Calculated properties

Task: estimate the r2SCAN+rVV10 result for Ba₃GeSe₄ in Pm.
Answer: valence-band separation Ev1 − Ev2 0.06 eV

Q: What does r2SCAN give for LiCu₃HfS₄ in P4̄3m?
A: The valence-band separation Ev1 − Ev2 is 0.00 eV.

Task: estimate the r2SCAN+rVV10 result for Cs₃Ho₂YS₆ in C2/m.
Answer: valence-band separation Ev1 − Ev2 0.00 eV

Task: estimate the r2SCAN+rVV10 result for C12H10HgSe2 in P21/c.
Answer: valence-band separation Ev1 − Ev2 0.00 eV

Task: estimate the r2SCAN+rVV10 result for K₂HgGeSe₄ in I4̄2m.
Answer: valence-band separation Ev1 − Ev2 0.00 eV

Q: What does r2SCAN+rVV10 give for KNdSiSe₄ in P2₁?
A: The valence-band separation Ev1 − Ev2 is 0.05 eV.

Q: What does r2SCAN give for SrSi₆N₈ in Imm2?
A: The valence-band separation Ev1 − Ev2 is 0.43 eV.

Task: estimate the r2SCAN+rVV10 result for CaAgSeI in R-3m.
Answer: valence-band separation Ev1 − Ev2 0.00 eV

Q: What does r2SCAN+rVV10 give for K2AgAs in Cmcm?
A: The valence-band separation Ev1 − Ev2 is 0.23 eV.

Q: What does r2SCAN give for Sr4Ga(CN2)N3 in P21/c?
A: The valence-band separation Ev1 − Ev2 is 0.00 eV.

Q: What does r2SCAN+rVV10 give for K₂TlDyI₆ in R3?
A: The valence-band separation Ev1 − Ev2 is 0.33 eV.

Task: estimate the r2SCAN result for Sr₂PrSbO₆ in P2₁/c.
Answer: valence-band separation Ev1 − Ev2 0.00 eV

Q: What does r2SCAN+rVV10 give for Tl₂CeBr₆ in R3̄?
A: The valence-band separation Ev1 − Ev2 is 0.02 eV.

Q: What does r2SCAN give for CsK₂TaO₄ in I4̄2m?
A: The valence-band separation Ev1 − Ev2 is 0.00 eV.

Q: What does r2SCAN give for CePm₂PN₅ in I4/mcm?
A: The valence-band separation Ev1 − Ev2 is 0.03 eV.

Task: estimate the r2SCAN result for Ga₂S₃ in P6₁22.
Answer: valence-band separation Ev1 − Ev2 0.25 eV